formula	symmetry	system	theory	result
LaBr3	Cmcm	-	HSE06+D3(BJ)	highest zone-centre vibration of the computed cell 171.5 cm⁻¹
MnSnBr6	R-3	-	r2SCAN meta-GGA	highest zone-centre vibration of the computed cell 216.0 cm⁻¹; largest spin moment on one atom 4.562 μB
KRbAl2S4	Pm	-	SevenNet-0 (machine-learned potential)	highest zone-centre vibration of the computed cell 488.2 cm⁻¹
Cs4AuCl3	Pm-3m	-	DFT-LDA	highest zone-centre vibration of the computed cell 114.9 cm⁻¹; Poisson's ratio (Hill average) 0.323; longitudinal speed of sound in a polycrystal 2.479 km/s; transverse speed of sound in a polycrystal 1.268 km/s; elastic Debye temperature 125.0 K
Sc8SiC5	I-4	-	r2SCAN meta-GGA	highest zone-centre vibration of the computed cell 600.5 cm⁻¹; energy of mixing from Sc4C3 and Sc4Si3 in the I-43d structure 116.9 meV/atom
BaPbO3	I4/mcm	on the lattice of BaZrO3	HSE06 hybrid DFT	highest zone-centre vibration of the computed cell 731.2 cm⁻¹
InGaSbAs	P4/nmm	-	PET-OMAD-S (machine-learned potential)	highest zone-centre vibration of the computed cell 158.3 cm⁻¹
In4As2NP	Cm	-	r2SCAN meta-GGA	highest zone-centre vibration of the computed cell 457.4 cm⁻¹; energy of mixing from In4N3P and In4As3P in the Cm structure 91.35 meV/atom
ZrTiNbGa	Cmm2	-	PET-OMAD-S (machine-learned potential)	highest zone-centre vibration of the computed cell 240.3 cm⁻¹
Sc2TeSe3	Cm	-	PET-OMat-S (machine-learned potential)	highest zone-centre vibration of the computed cell 236.4 cm⁻¹; energy of mixing from ScTe2 and ScSe2 in the Immm structure -8.096 meV/atom
Y2S2Te	Immm	-	DFT (PBEsol)	highest zone-centre vibration of the computed cell 315.8 cm⁻¹
Ba2TlTaO6	Fm-3m	-	DFT (PBEsol)	highest zone-centre vibration of the computed cell 801.8 cm⁻¹
As2Se2IBr	Pm	-	rVV10	highest zone-centre vibration of the computed cell 230.3 cm⁻¹; energy of mixing from AsSeBr and AsSeI in the P21/m structure 0.895 meV/atom
FrRbCuAgTe2	C2/m	-	HSE06 hybrid DFT	highest zone-centre vibration of the computed cell 149.5 cm⁻¹; energy of mixing from FrRbAg2Te2 and FrRbCu2Te2 in the P-3m1 structure 5.023 meV/atom
Mg2ZnS2Te	Cmc21	-	r2SCAN meta-GGA	highest zone-centre vibration of the computed cell 337.2 cm⁻¹
BeZnTeSe	P1	-	r2SCAN meta-GGA	highest zone-centre vibration of the computed cell 474.8 cm⁻¹; energy of mixing from BeZnTe2 and BeZnSe2 in the R3m structure 39.74 meV/atom